DFT results

At the PBEsol level, the neutral point defect v(Sb) in Li2TaSbO6 (R3, rhombohedral) (supercell size: 40 atoms, reference: pure elements) (remark: doubtful) shows an E_form of 13.31 eV.